First-principles data

1. (101) surface of α-cristobalite SiO₂ with 4.9 Q³ silanols per nm², reaction O-BF2* + H2O → O-BF(OH)* + HF (co-reactant's ligand exchange; following O-H* + BF3 → O-BF2* + HF; the grafted B is bonded to one O of the surface), 1.63 nm² cell: r2SCAN+rVV10 newly formed B–O bond distance in the final state 1.36 Å, newly formed H–O bond distance in the final state 0.96 Å